Computed values

Task: estimate the HSE06 on r²SCAN geometries result for an H on metal at an O vacancy holding one H (charge -1; with two electrons trapped on metals) in a-InGaZnO₄ cooled at a rate of 270 × 10¹² K/s (remark: such values missed their lab check, which had only other elements; a learned potential made the glass; most sites may ionize in a larger cell; some sites aren't minima in HSE06; most sites include a lasting rearrangement of the glass; most sites are probably less stable than at charge +1).
Answer: mean magnitude of the ²H quadrupolar coupling constant C_Q over 22 sites 0.068 MHz, min abs(C_Q) for ²H over 22 sites 0.040 MHz, max. absolute ²H QCC (C_Q, 22 sites) 0.103 MHz, site-to-site variation in the absolute ²H quadrupole coupling constant C_Q (1σ, 22 sites) 0.019 MHz, size of the quadrupole coupling C_Q of ²H (mean over the 6 sites where it's bonded to 1 Ga) 0.077 MHz and size of the quadrupole coupling C_Q of ²H (mean over the 3 sites where it's bonded to 1 Ga and 1 Zn) 0.070 MHz

Task: estimate the optB88-vdW//rev-vdW-DF2 result for the reaction MoH2Cp2(g) + 2 CH3CH(CH3)OH(g) → Mo(s) + 2 cyclo[CH2CH2CH2CHCH](g) + 2 CH3C(CH3)O(g) (remark: this method missed its lab check, putting depositions too far uphill).
Answer: ΔEel for the reaction -0.80 eV, free energy of reaction, ΔGr, at 200 °C and a partial pressure of 1 bar for each gas -1.75 eV, free energy of reaction, ΔGr, at 300 °C and a partial pressure of 1 bar for each gas -1.96 eV and free energy of reaction, ΔGr, at 400 °C and a partial pressure of 1 bar for each gas -2.17 eV

Q: What does PBEsol give for Pd segregant at the N-terminated Cu(111)/TiN(111) coincidence interface (1 solute per 0.66 nm², 4:3 surface unit cell match, twist angle 30°, TiN strain -2.4% and -2.4%) (remark: the same calculation in r2SCAN missed its lab check; an idealized interface, with no sites tried inside the TiN)?
A: The Rice-Wang strengthening energy per solute atom (positive = strengthening, negative = embrittling), solute remaining on the Cu surface is -0.12 eV.

Task: estimate the DD-RSH-CAM result for a Ru atom occupying an Al lattice site in YAG (Y₃Al₅O₁₂) (space group Ia3̄d) (at the 16a Wyckoff position with 6 O nearest neighbours, average distance 1.92 Å) (remark: a further charge may be stable).
Answer: minimum stable charge q_min -1 e

Q: What does B3LYP-D4/C-PCM give for the sixth transition state in the aqueous cleavage of the Si-N bond of Si(NH2)3-NHSiF3 (a cluster model of silicon nitride) by water (helped by H3PO4) (3 further explicit waters, etchant at 1 mol/L, associative path; at this point: Si-N breaks)?
A: The Si–N_LG distance (LG: leaving group) is 2.639 Å and the imag. freq. (abs. value) is 57 cm-1.

Q: What does harmonic transition-state theory on RPBE//rev-vdW-DF2 give for CH₃N* → CH₂N* + H* on the Si-terminated tetragonal WSi₂(112) surface (remark: the surface itself rearranges)?
A: The log10 of the rate constant of the forward reaction in s⁻¹ at 200 °C is 0.5, the log10 of the rate constant of the forward reaction in s⁻¹ at 300 °C is 2.8, the log10 of the rate constant of the forward reaction in s⁻¹ at 400 °C is 4.3 and the log10 of the backward rate constant in site⁻¹ s⁻¹ at 300 °C and unit coverages is 2.1.

Q: What does ωB97M-V//ωB97X-D3(BJ) give for the reactant complex of the gas-phase ligand exchange Ru(Me-amd)2(CO)2 + AlH3 → RuH(Me-amd)(CO)2 + AlH2(Me-amd) (singlet; Me-amd: N,N'-dimethylacetamidinate) (remark: not checked against measurements)?
A: The enthalpy minus the summed enthalpies of the isolated reactants, all at 298 K is -123.8 kJ mol⁻¹.

Task: estimate the HSE06 result for an N vacancy near the interface of Si₃N₄ on polar GaN surfaces (a-Si₃N₄/GaN(0001) Ga-face, interface 1, 1.5 Å into the a-Si₃N₄, site bonded to 1 Ga and 2 Si) (remark: one site in one model; the defect moves or rebonds away from this site).
Answer: net spin moment, q = 0 1 μB, minimum silicon–silicon separation across the vacancy in the 0 charge state 2.44 Å and largest Hirshfeld-projected spin on any one atom, an Ga atom, charge state 0 0.42 μB